Simulation summary

bare Cu(100), ordered monolayer of the alkyne C6H10 (R-C≡CH → RCC* + ½ H2, R = butyl), 4.51 molecules per nm², 2 per cell
functional: rev-vdW-DF2
remark: this kind of calculation missed its lab check; such changes were mostly too negative
change in work function on coating: -1.73 eV